Within r2SCAN meta-GGA, monoclinic VHf2N2 (space group C2/m, #12) is found to have a B0 of 232 GPa.